Calculated properties

At the PBEsol level, Fe2Ni3 (R-3m) (remark: doubtful) shows a formation enthalpy of 0.0 eV/atom. According to PET-MAD-S 1.6 (machine-learned potential), ordered Sn0.2Si0.8C (I-4) has an elastic stiffness coefficient c44 of 207.8 GPa, a polycrystalline Poisson's ratio ν (Hill average) of 0.178, a theoretical Vickers hardness (Hv, empirical model) of 24.00 GPa, a polycrystalline P-wave velocity of 9.764 km s⁻¹, a transverse elastic wave velocity in the polycrystal of 6.112 km s⁻¹ and a Debye temperature (elastic) of 891.5 K. At the SevenNet-0 (machine-learned potential) level, GeSi3 (P3m1) (+2% biaxial strain in the (10-10) plane) shows a strain energy per atom of 7.833 meV atom⁻¹ and an average in-plane stress (tensile positive) of 2.875 GPa. At the PBE level, NiCuAl2 (P4/mmm) shows a V/N of 13 A^3/atom.